DFT results

- CaPd (Pm-3m), on the lattice of CaCd: PBEsol compression modulus 17 GPa
- TiW2 (P-3m1): r2SCAN compression modulus 239 GPa